Computed values

Formula & Symmetry & System & Method & Remark & a$_{iso}$(⁶⁷Zn) [MHz] & Axial hyperfine parameter b(⁶⁷Zn) (where A∥ = a + 2b) [MHz] \\
\hline
zinc-blende GaP & F-43m & Cd on Ga's site next to Zn on Ga's site, charge -1, spin 1/2, about Cs symmetry, nucleus: Zn with 4 P at 2.34 to 2.39 Å, part of the defect, 2.36 Å from the atom with the most spin & r2SCAN on HSE06 geometries & the isotropic part lacks core polarization & -12.6 & 2.78 \\
ZnO & - & silver–lithium complex (Ag$_{Zn}$–Li$_{Zn}$), charge 0, spin 1, about Cs symmetry, nucleus: Zn with 4 O at 1.92 to 2.01 Å, 3.34 Å from the atom with the most spin, mean of 2 alike & HSE & the isotropic part lacks core polarization & -4.92 & -0.57 \\